DFT results

Q: What does ωB97M-V//r2SCAN+rVV10 with a CCSD(T) cluster correction give for the etch step (*O)2SiF2 + HCl(g) + H2O(g) → (*O)SiClF2 + *OH + H2O(g) (HCl breaking the Si-O back bond, with H2O as the proton's relay; once the site has reacted with 1 HF) on OH-terminated a-SiO₂, 4.1 OH/nm² (bonded neighbors of one Si in the initial state: F (1.57 Å), F (1.58 Å), O (1.59 Å), O (1.61 Å), lateral cell area 1.45 nm²) (remark: r2SCAN+rVV10 missed its lab check on barriers; one patch of a glass that a learned potential made; one site of one small amorphous model; the surface is metastable, as it has a lower form)?
A: The activation energy E_a, referenced to the adsorbed state is 1.02 eV, the energy of the TS referenced to the separated reactants is 0.05 eV, the activation energy of the reverse reaction, measured from the adsorbed products is 0.43 eV and the maximum energy climb along the path through desorption, from any state to a later one is 1.06 eV.

Q: What does HSE06-D3(BJ)//r2SCAN+rVV10 give for the etch step (*C)3Si(OH) + HF(g) + HF(g) → (*C)3SiF + HF(g) + H2O(g) (HF replacing OH, with a second HF as the proton's relay) on 4H-SiC(0001), with one OH on each top Si atom (lateral cell area of 0.98 nm²) (remark: r2SCAN+rVV10 missed its lab check on barriers; on the hexagonally stacked one of this polytype's two terraces)?
A: The activation energy E_a, referenced to the adsorbed state is 2.00 eV, the energy of the TS referenced to the separated reactants is 1.05 eV and the activation energy of the reverse reaction, measured from the adsorbed products is 2.16 eV.

Task: estimate the rev-vdW-DF2//r2SCAN+rVV10 result for the etch step (*Si)SiCl3 + HCl(g) → *SiH + SiCl4(g) (HCl breaking the last Si-Si back bond; once the site has reacted with 2 HCl) on Si(111) covered by 1 ML H (one per top Si atom) (lateral cell area of 1.15 nm²) (remark: r2SCAN+rVV10 missed its lab check on barriers; a higher saddle may lie on the way; other bonds change too).
Answer: activation energy E_a, referenced to the adsorbed state 1.58 eV, energy of the TS referenced to the separated reactants 1.40 eV, activation energy of the reverse reaction, measured from the adsorbed products 2.18 eV and maximum energy climb along the path through desorption, from any state to a later one 1.58 eV

Task: estimate the HSE06-D3(BJ)//r2SCAN+rVV10 with a ωB97M-V cluster correction result for the etch step (*Ge)(*GeH)(*Si)Si(OH) + HBr(g) → (*Ge)(*GeH)(*Si)SiBr + H2O(g) (HBr replacing OH) on (OH + H)/Si₀.₅Ge₀.₅(100) (one Si–OH and one Ge–H per dimer, alternate sides of the row) (initial coordination shell of Si: O at 1.66 Å, Si at 2.36 Å, two Ge at 2.40 and 2.47 Å, rupture of the 1.66 Å bond, supercell area 1.22 nm²) (remark: r2SCAN+rVV10 missed its lab check on barriers; one random arrangement of the alloy).
Answer: forward barrier from the adsorbed state 0.66 eV, ΔE‡ measured from the separated reactants 0.25 eV and activation energy of the reverse reaction starting from the adsorbed products 0.97 eV

Q: What does HSE06-D3(BJ)//r2SCAN+rVV10 give for the etch step (*N)2(*NH)Si(NH2) + HF(g) → (*N)2SiF(NH2)···*NH2 (HF adding across the Si-N back bond (to *NH)) on β-Si₃N₄(0001) surface with 6.0 NH₂ and 6.0 NH groups per nm² (lateral cell area of 1.50 nm²) (remark: r2SCAN+rVV10 missed its lab check on barriers; a higher saddle may lie on the way; the saddle covers only part of the step)?
A: The activation energy E_a, referenced to the adsorbed state is 1.45 eV, the energy of the TS referenced to the separated reactants is 0.72 eV and the activation barrier in the reverse direction is 0.34 eV.

Task: estimate the r2SCAN+rVV10 result for the reaction O-H* + MoCl5 → O-MoCl4* + HCl at a full inhibitor layer of 3-hexyne (bound by hexyne + H* → C6H11*; 2.5 per nm²) on amorphous HfO₂ film surface with an areal OH density of 6.7/nm² (lateral cell area: 1.19 nm²) (remark: not checked against measurements; an unconfirmed saddle; one patch of a glass that a learned potential made; the adsorbed precursor is ionized, so this holds only at about one per cell).
Answer: activation energy E_a referenced to the adsorbed state 0.93 eV

Task: estimate the rev-vdW-DF2//r2SCAN+rVV10 result for the etch step *RuOCl + *Cl → RuOCl2(g) (the Ru is an adatom, and takes Cl from the terrace) on Ru(0001) bearing 6.0 terrace Cl per nm² (lateral cell area of 1.01 nm²) (remark: not checked against measurements; a higher saddle may lie on the way; its electronic state is in doubt; the saddle may be that of another motion).
Answer: activation energy 0.25 eV

Q: What does r2SCAN+rVV10 give for the etch step *ZrF2 + HF(g) → *ZrF2-F + H (on 1 O) (HF splitting its H-F bond) on fluorinated monoclinic ZrO2(001), with 7.5 bridging F per nm² (lateral cell area of 1.07 nm²) (remark: not checked against measurements; no saddle was found)?
A: The ΔE‡ relative to the initial state is 0.00 eV.